DFT results

rVV10 run on TiWS₃Se in #160 finished: lowest zone-center optical phonon frequency (negative if imaginary) = 27.36 1/cm
DFT (r2SCAN) run on ordered Mg₀.₂Hg₀.₈S in #156, P3m1 order with 20% unlike pairs finished: average volume per atom = 25 Å3/atom
DFT (PBEsol) run on ordered La₂GeS₀.₅Se₀.₅ in #65 finished: Debye temperature (elastic) = 271.9 K
rev-vdW-DF2 run on HfSnPt2S8 in P2/m finished: average volume per atom = 21 Å3/atom
DFT (r2SCAN) run on MgLaPt₂Al₂ in #164 finished: calculated E_gap = 0.0 eV
DFT (r2SCAN) run on Ti₄W₅ in #164, +2% biaxial strain in the (10-10) plane, other dimensions held finished: density of states N(E) averaged over approximately E_F ± 0.2 eV = 1.232 states/eV per atom, energy relative to the unstrained structure = 17.23 meV atom⁻¹, average of the two in-plane principal stresses (tension taken as positive) = 8.130 GPa
PET-OMat-S (machine-learned potential) run on Sr₂CoN₂O₈ in #12 finished: average volume per atom = 13 Å3/atom
r²SCAN+rVV10 run on Sb₄Se₂S₃ in #15 finished: calculated min. direct gap = 0.677 eV
PBEsol+DMFT run on ScNbMnFe in #131, +4.5% biaxial strain in the (001) plane, other dimensions held finished: largest long-lived d-shell local moment in the paramagnetic state = 1.063 μ_B, maximum short-time (τ = 0) d-shell moment = 2.170 μ_B, mass enhancement m*/m = 1.913
PET-OMat-S (machine-learned potential) run on IrNi₅ in #12 finished: Hill-averaged shear modulus G_H = 95.40 GPa, Hill Young's modulus E_H = 249.3 GPa, Hill-averaged Poisson ratio = 0.306, v_L (polycrystal) = 5.407 km s⁻¹, polycrystalline shear wave velocity = 2.856 km s⁻¹, Debye temperature (elastic) = 421.2 K
PBEsol+D3(BJ) run on Cs₂CdPbO₄ in #1 (remark: doubtful: it includes the strain energy of another functional's geometry) finished: E − E(P2/m ordering) = 9.316 meV atom⁻¹
MS0 run on Pb2Mg6Se4Te3S in Fmm2, -1% biaxial strain in the (001) plane finished: calculated min. direct gap = 1.679 eV